First-principles data

## LaTeS (No. 129)
r²SCAN+rVV10 results
Fermi-level DOS including spin-orbit effects: 0.23 per eV per atom

## Y6C3TeS2 (C2/m)
r²SCAN results
Fermi-level DOS including spin-orbit effects: 0.018 per eV per atom

## BaAu11Zn (C2/m)
r²SCAN results
Fermi-level DOS including spin-orbit effects: 0.30 per eV per atom

## CoSbSe (No. 31)
r²SCAN results
Fermi-level DOS including spin-orbit effects: 0.11 per eV per atom

## Ba3Au2Zn2As4 (No. 164)
r²SCAN+rVV10 results
Fermi-level DOS including spin-orbit effects: 0.04 per eV per atom

## Hf4NiGa (No. 97)
r²SCAN results
Fermi-level DOS including spin-orbit effects: 1.00 per eV per atom

## Fe4Pd5Pt (No. 123)
r²SCAN results
Fermi-level DOS including spin-orbit effects: 0.70 per eV per atom

## AuCr4S8 (F-43m)
r²SCAN results
Fermi-level DOS including spin-orbit effects: 0.45 per eV per atom

## TiTa14Ru (No. 65)
r²SCAN results
Fermi-level DOS including spin-orbit effects: 1.12 per eV per atom
cohesive energy per atom with spin-orbit coupling (SOC): 7.31 eV atom⁻¹

## Y10OsAl3 (No. 194)
r²SCAN results
Fermi-level DOS including spin-orbit effects: 0.76 per eV per atom
cohesive energy per atom with spin-orbit coupling (SOC): 4.53 eV atom⁻¹

## HfRu2Zn (P4/mmm)
r²SCAN results
Fermi-level DOS including spin-orbit effects: 0.85 per eV per atom
cohesive energy per atom with spin-orbit coupling (SOC): 5.33 eV atom⁻¹

## AuGe2SiP4 (No. 42)
r²SCAN results
Fermi-level DOS including spin-orbit effects: 0.18 per eV per atom

## YPt2Cu (No. 123)
r²SCAN results
Fermi-level DOS including spin-orbit effects: 0.16 per eV per atom
cohesive energy per atom with spin-orbit coupling (SOC): 5.38 eV atom⁻¹

## La5Au3Al17 (I4mm)
r²SCAN results
Fermi-level DOS including spin-orbit effects: 0.27 per eV per atom

## Sc5MgPt4 (No. 123)
r²SCAN results
Fermi-level DOS including spin-orbit effects: 0.50 per eV per atom
cohesive energy per atom with spin-orbit coupling (SOC): 5.28 eV atom⁻¹

## LiTa3B8 (No. 191)
r²SCAN results
Fermi-level DOS including spin-orbit effects: 0.22 per eV per atom
cohesive energy per atom with spin-orbit coupling (SOC): 6.74 eV atom⁻¹

## Fr8Au5S (No. 82)
r²SCAN results
Fermi-level DOS including spin-orbit effects: 0.64 per eV per atom

## Zr3Ta2Ga3 (No. 193)
r²SCAN results
Fermi-level DOS including spin-orbit effects: 0.38 per eV per atom

## Pd6AuSn (No. 12)
r²SCAN results
Fermi-level DOS including spin-orbit effects: 0.58 per eV per atom

## La2IrAu (No. 166)
r²SCAN results
Fermi-level DOS including spin-orbit effects: 0.38 per eV per atom

## La2MgSn9 (No. 123)
r²SCAN results
Fermi-level DOS including spin-orbit effects: 0.53 per eV per atom

## Sr2Cu3GaSn4 (P-4m2)
r²SCAN results
Fermi-level DOS including spin-orbit effects: 0.37 per eV per atom

## MgAu12Al6 (R-3)
r²SCAN results
Fermi-level DOS including spin-orbit effects: 0.29 per eV per atom

## WCrPt6 (No. 123)
r²SCAN results
Fermi-level DOS including spin-orbit effects: 0.63 per eV per atom
cohesive energy per atom with spin-orbit coupling (SOC): 5.52 eV atom⁻¹

## Mg4Au2Ge (R-3m)
r²SCAN results
Fermi-level DOS including spin-orbit effects: 0.29 per eV per atom

## Na2Pb2OsO6 (C2/m)
r²SCAN results
Fermi-level DOS including spin-orbit effects: 0.14 per eV per atom

## CsHgTe2 (Cccm)
r²SCAN+rVV10 results
Fermi-level DOS including spin-orbit effects: 0.29 per eV per atom

## Th4Ge3N2 (No. 12)
r²SCAN results
Fermi-level DOS including spin-orbit effects: 0.10 per eV per atom

## Lu6Ni2Sn (No. 71)
r²SCAN results
Fermi-level DOS including spin-orbit effects: 0.65 per eV per atom

## VSn2 (No. 140)
r²SCAN results
Fermi-level DOS including spin-orbit effects: 0.32 per eV per atom

## Hf4GeC2As (No. 187)
r²SCAN results
Fermi-level DOS including spin-orbit effects: 0.30 per eV per atom

## Ba4SrGa5Sn (No. 187)
r²SCAN results
Fermi-level DOS including spin-orbit effects: 0.30 per eV per atom